rev-vdW-DF2//r²SCAN+rVV10 run on bare W(110) slab, reaction Mo(CO)6 → Mo(CO)6* (between the inhibitors) at a full inhibitor layer of isopropanol (bound by iPrOH → C3H7O* + ½ H2; 4.0 per nm²), less one molecule per cell,, 1.48 nm² cell (remark: not checked against measurements; the inhibitors move aside, over an unknown barrier; the top may be a constrained point on the way into the layer) finished: ΔETS (vs. separated reactants) = 0.62 eV, activation barrier from the adsorbed state = 0.87 eV
r²SCAN on r²SCAN+rVV10 geometries run on SiO2 with an amorphous structure, reaction Si-O + NH3 → Si-NH2 + H-O of one molecule with one Si-O bond, mean over 3 typical bonds (remark: barely checked against measurements; a learned potential made the glass; probably about 0.2 eV too low, to judge by coupled cluster on molecules) finished: relative TS energy ΔETS (w.r.t. the gas-phase reactant and guest-free glass) = 1.97 eV
r²SCAN+rVV10 run on bare Ru(0001) slab, reaction RuO4 → RuO3* + O* at a full inhibitor layer of bis(dimethylamino)dimethylsilane (bound by SiMe2(NMe2)2 → SiC6H17N2* + ½ H2; 1.9 per nm²), less one molecule per cell,, 1.57 nm² cell (remark: not checked against measurements; an unconfirmed saddle) finished: ΔETS (vs. separated reactants) = -5.75 eV, transition-state energy difference between the inhibited and uninhibited surfaces (inhibited − uninhibited, each at its best site) = -0.48 eV
ωB97M-V//r²SCAN+rVV10 run on a-Si3N4 with 4.3 NH2/nm² and 4.3 NH/nm², reaction [C5H7O2]* + Mo(CO)6 → [C5H7O2]Mo(CO)5* + CO at a full inhibitor layer of acetylacetone (enol) (bound by Hacac + NH2* → C5H7O2* + NH3; 3.4 per nm²), 1.16 nm² cell (remark: not checked against measurements; its edge-sharing tetrahedra may be unusually reactive; one patch of a glass that a learned potential made; the slab has a lower form) finished: ΔETS (vs. separated reactants) = 0.66 eV, activation barrier from the adsorbed state = 1.20 eV, reaction energy to the adsorbed products, relative to the separated reactants = 0.29 eV, reaction energy including product desorption, relative to the separated reactants = 0.29 eV
rev-vdW-DF2//r²SCAN+rVV10 run on amorphous Al2O3 with 7.2 OH per 100 Å² of surface, reaction O-H* + hexyne → O-(hexyne·H)* (hexyne = 3-hexyne), 1.11 nm² cell (remark: r2SCAN+rVV10 missed its lab check on barriers; a lower path may exist; one patch of a glass that a learned potential made; the slab has a lower form) finished: ΔETS (vs. separated reactants) = 0.90 eV
r²SCAN+rVV10 run on amorphous HfO2 with 6.7 OH per 100 Å² of surface, reaction HfCl4 → HfCl3* + Cl* at a full inhibitor layer of (dimethylamino)trimethylsilane (bound by SiMe3(NMe2) + H* → SiC3H9* + C2H7N; 2.5 per nm²), less one molecule per cell,, 1.19 nm² cell (remark: not checked against measurements; an unconfirmed saddle; one patch of a glass that a learned potential made) finished: ΔETS (vs. separated reactants) = -1.56 eV, activation barrier from the adsorbed state = 0.85 eV, transition-state energy difference between the inhibited and uninhibited surfaces (inhibited − uninhibited, each at its best site) = 0.72 eV